{"formula": "CuAs3O8", "sg": "C2/m, monoclinic", "xc": "HSE06 with spin–orbit coupling", "undoped Seebeck coefficient at 600 K [μV K⁻¹]": -701, "undoped Seebeck coefficient at 900 K [μV K⁻¹]": -497}
{"formula": "Zr4Co3Rh", "sg": "Pm, monoclinic", "xc": "r2SCAN with spin–orbit coupling", "MAE per unit volume [MJ/m³]": 0.020, "magnetic anisotropy energy (MAE) [meV per magnetic atom]": 0.0056}
{"formula": "Cu(BF4)F", "sg": "P4/n, tetragonal", "xc": "r2SCAN shifted to the HSE06 gap", "direct absorption onset at α = 10 μm⁻¹ [eV]": 5.04}
{"formula": "BaTaNiS3", "sg": "P2_1/m, monoclinic", "xc": "r²SCAN", "energy above the hull (EAH) [meV per atom]": 104, "cohesive energy (E_coh) [eV atom⁻¹]": 5.29, "ρ [g cm⁻³]": 6.70, "formation energy with SOC [eV atom⁻¹]": -1.366}
{"formula": "double perovskite calcium magnesium tungstate", "case": "tungsten vacancy, at the defect's most favorable μ limit", "xc": "r2SCAN with HSE06 band edges", "formation energy at the VBM for charge state +4 [eV]": 1.55, "formation energy at the VBM for charge state +3 [eV]": 2.35, "formation energy at the VBM for charge state +2 [eV]": 3.61, "formation energy at the VBM for charge state +1 [eV]": 6.01, "formation energy at the VBM for charge state 0 [eV]": 8.10, "formation energy at the VBM for charge state -1 [eV]": 10.57}
{"formula": "CaIr4Sn6", "sg": "I-42m, tetragonal", "xc": "r²SCAN", "EFG Vzz (Ir) [×10²¹ V/m²]": 6.37, "(Vxx − Vyy)/Vzz at the Ir site": 0.83}
{"formula": "Sc2AuSn", "sg": "I4/mmm, tetragonal", "case": "Mössbauer hyperfine parameters of 197Au", "xc": "r²SCAN", "nuclear quadrupole splitting of Au [mm/s]": -1.99, "EFG Vzz (Au) [×10²¹ V/m²]": -18.8, "(Vxx − Vyy)/Vzz at the Au site": 0.00}
{"formula": "KIrP", "sg": "P4/nmm, tetragonal", "xc": "r2SCAN+rVV10", "EFG Vzz (Ir) [×10²¹ V/m²]": 8.77, "(Vxx − Vyy)/Vzz at the Ir site": 0.00}
{"formula": "LaNiIr", "sg": "P-6m2", "case": "193Ir Mössbauer spectrum", "xc": "r²SCAN", "nuclear quadrupole splitting of Ir [mm/s]": 1.84, "EFG Vzz (Ir) [×10²¹ V/m²]": 11.9, "(Vxx − Vyy)/Vzz at the Ir site": 0.00}
{"formula": "α-titanium nitride bromide", "case": "titanium interstitial", "xc": "HSE06", "(4+/3+) level relative to the valence band maximum [eV]": 0.79, "(4+/3+) level's depth below the conduction band minimum [eV]": 0.81}
{"formula": "MgPtCuZn", "sg": "I-4m2, tetragonal", "xc": "r²SCAN", "EFG Vzz (Pt) [×10²¹ V/m²]": 2.63, "(Vxx − Vyy)/Vzz at the Pt site": 0.00}
{"formula": "tetragonal NbP(001) contact on cubic CsH(100)", "xc": "r2SCAN+rVV10 with HSE06 band edges", "remark": "this method failed a lab check: a barrier's change between two metals on one substrate", "n-type barrier height [eV]": 2.72, "p-type barrier height [eV]": 0.50}